Simulation summary

LaIr₂Al₉ (I4₁/amd, #141); r2SCAN meta-GGA; formation enthalpy: -0.64 eV/atom